{"formula": "tetragonal BaMnSb2", "sg": "I4/mmm", "case": "+0.75% uniaxial strain parallel to [110]", "xc": "HSE", "net magnetization [μB/atom]": 0.00}
{"formula": "tetragonal La2CoO4", "sg": "I4/mmm", "case": "+2.4% (001) biaxial strain", "xc": "GGA-PBEsol", "net magnetization [μB/atom]": 0.25}
{"formula": "monoclinic PdCrO2", "sg": "C2/m", "case": "+3% uniaxial deformation along [010], cell otherwise fixed", "xc": "GGA-PBE", "net magnetization [μB/atom]": 0.00}
{"formula": "CdFeBr4", "case": "nanosheet, in the unit cell of MnFeBr4", "xc": "GGA-PBE", "net magnetization [μB/atom]": 0.67}
{"formula": "orthorhombic Rb4NaFeO4", "sg": "Pmmn", "xc": "r²SCAN", "net magnetization [μB/atom]": 0.50}
{"formula": "orthorhombic Mo3Fe3Sn2", "sg": "Amm2", "xc": "AM05", "net magnetization [μB/atom]": 0.88}
{"formula": "KCrF3", "sg": "Pm-3m", "xc": "WC", "net magnetization [μB/atom]": 0.80}
{"formula": "cubic Cr2CoGa", "sg": "Fm-3m", "case": "pressure: 6 GPa", "xc": "optB88-vdW", "net magnetization [μB/atom]": 1.40}
{"formula": "monoclinic Fe3Ni3C2", "sg": "C2", "case": "-4.5% uniaxial strain parallel to [001]", "xc": "revPBE", "net magnetization [μB/atom]": 0.77}
{"formula": "cubic Mg4VN4", "sg": "P-43m", "xc": "LDA", "net magnetization [μB/atom]": 0.11}
{"formula": "monoclinic Fe2CoNi", "sg": "P2/m", "case": "+2% uniaxial strain parallel to [010]", "xc": "r²SCAN", "net magnetization [μB/atom]": 2.02}
{"formula": "monoclinic PtNi6", "sg": "C2/m", "case": "spin-polarized, FM", "xc": "r²SCAN", "net magnetization [μB/atom]": 0.67}